{"formula": "hydroxylated wz-ZnO(0001) (5.6 μ-OH nm⁻²)", "case": "surface Zn atom (bonded to 4 O; 1.3 Å below the adsorbate-free surface's top heavy atom; one of 2 alike) beside intact adsorbed H2O, surface coverage 0.92 nm⁻²", "xc": "HSE06 ΔSCF on r2SCAN+rVV10 geometries", "remark": "the slab has an unscreened polarization field; the slab's own field lowers the top's lines by roughly 0.2 eV against the substrate's; its calibration, in a metal, may not carry over; a bond of the surface opens", "Zn 2p3/2 binding energy (referenced to the vacuum level of the adsorbate-free surface, calibrated to one measured line) [eV]": 1024.56}